DFT results

We ran PBE on AlBN$_{2}$ (No. 160) (remark: without LO-TO splitting) and found that its highest Γ-point phonon frequency is 1006 1/cm.